First-principles data

r2SCAN run on TiTaSe (space group P4/nmm) finished: shear modulus = 37 GPa, Young's modulus = 91 GPa
r2SCAN run on tetragonal VSeBr (space group I-4m2) finished: shear modulus = 22 GPa, Young's modulus = 55 GPa
r2SCAN+rVV10 run on orthorhombic Zr₃O₃N₂ (space group Cmcm) finished: shear modulus = 67 GPa, Young's modulus = 179 GPa
r2SCAN+rVV10 run on kesterite Cu₂ZnGeTe₄ finished: shear modulus = 27 GPa, Young's modulus = 70 GPa
r2SCAN+rVV10 run on monoclinic praseodymium metaborate (space group C2/c) finished: shear modulus = 61 GPa, Young's modulus = 160 GPa
r2SCAN run on tetragonal Li₂SrSiSe₄ (space group I-42m) finished: shear modulus = 22 GPa, Young's modulus = 55 GPa
r2SCAN+rVV10 run on Ca3CdO4 (space group Cmmm) finished: shear modulus = 73 GPa, Young's modulus = 185 GPa
r2SCAN+rVV10 run on jeppeite (K2Ti6O13) (space group C2/m) finished: shear modulus = 61 GPa, Young's modulus = 158 GPa [measured: Young's modulus 274 GPa (single crystal, 298 K, whisker, along its axis)]
r2SCAN+U run on orthorhombic magnesium manganese gallium oxide (MgMn₂Ga₂O₈) (space group Imm2) finished: shear modulus = 72 GPa, Young's modulus = 185 GPa
r2SCAN run on cubic hafnium indium carbide (Hf₃InC) (space group Pm-3m) finished: shear modulus = 83.1 GPa, Young's modulus = 211 GPa
r2SCAN run on SrSn3Se4 (space group Pm) finished: shear modulus = 15 GPa, Young's modulus = 37 GPa
r2SCAN run on hexagonal ruthenium monoboride (space group P-6m2) finished: shear modulus = 193 GPa, Young's modulus = 483 GPa
r2SCAN run on tetragonal Mg-Zr-Rh compound MgZrRh (space group P4/nmm) finished: shear modulus = 55 GPa, Young's modulus = 137 GPa
r2SCAN run on monoclinic lanthanum silver telluride (LaAgTe₂) (space group P2₁/c) finished: shear modulus = 21 GPa, Young's modulus = 55 GPa
r2SCAN run on TiNb3N4 (space group Pm-3m) finished: shear modulus = 155 GPa, Young's modulus = 400 GPa
r2SCAN run on tetragonal Zn₂PbSiP₄ (space group I-4) finished: shear modulus = 45 GPa, Young's modulus = 114 GPa
r2SCAN run on trigonal Zr-Tc-Zn compound Zr₃Tc₂Zn (space group P-3m1) finished: shear modulus = 64 GPa, Young's modulus = 169 GPa
r2SCAN+rVV10 run on InSiS3 (space group P1) finished: shear modulus = 16 GPa, Young's modulus = 40 GPa
r2SCAN run on monoclinic Ca₂LaFe₂GaO₈ (space group Pm) finished: shear modulus = 67 GPa, Young's modulus = 176 GPa
r2SCAN run on monoclinic strontium lead oxide (SrPbO₂) (space group P2₁/c) finished: shear modulus = 32 GPa, Young's modulus = 80 GPa
r2SCAN+rVV10 run on monoclinic Hg₃TeS₂ (space group Cc) finished: shear modulus = 13 GPa, Young's modulus = 36 GPa
r2SCAN run on Sr2NiWO6 (space group I4/m) finished: shear modulus = 60 GPa, Young's modulus = 159 GPa
r2SCAN run on orthorhombic RbNbTeO₆ (space group Imma) finished: shear modulus = 90 GPa, Young's modulus = 217 GPa
r2SCAN+rVV10 run on Cu2BeSnS4 (space group I-42m) finished: shear modulus = 37 GPa, Young's modulus = 97 GPa
r2SCAN+rVV10 run on AgMg2GaTe4 (space group I-42m) finished: shear modulus = 14 GPa, Young's modulus = 39 GPa
r2SCAN run on NaAg3Ga2 (space group P6/mmm) finished: shear modulus = 31 GPa, Young's modulus = 80 GPa
r2SCAN run on orthorhombic Ti-Tl compound Ti₅Tl (space group Cmmm) finished: shear modulus = 50 GPa, Young's modulus = 131 GPa
LDA run on rhombohedral cobalt gold antimonide (Co₃AuSb₁₂) (space group R-3) finished: shear modulus = 48 GPa, Young's modulus = 122 GPa
r2SCAN run on rhombohedral europium gadolinium sulfide (EuGd₃S₄) (space group R-3m) finished: shear modulus = 51 GPa, Young's modulus = 126 GPa
r2SCAN run on orthorhombic praseodymium molybdenum nitride (PrMoN₂) (space group Pnma) finished: shear modulus = 102 GPa, Young's modulus = 248 GPa
r2SCAN+rVV10 run on CuPt-ordered In2SbAs (space group R3m) finished: shear modulus = 24 GPa, Young's modulus = 63 GPa
r2SCAN+D4 run on Sc2C (space group P-3m1) finished: shear modulus = 35 GPa, Young's modulus = 92 GPa